Calculated properties

Formula; Space group; System; Theory; ¹⁴N isotropic hyperfine coupling constant [MHz]; Axial part b of the ¹⁴N hyperfine interaction (A∥ = a_iso + 2b) [MHz]; e²Qq/h (¹⁴N) [MHz]; Local spin population from Voronoi analysis [electrons]
beta-silicon nitride; P63/m; Mg_Si defect, charge -1, spin 1/2, about Cs symmetry, nucleus: N with 3 Si at 1.72 to 1.74 Å, 2.76 Å from the atom with the most spin, mean of 2 alike; PBEsol on HSE06 geometries; 0.23; 1.39; -2.13; 0.023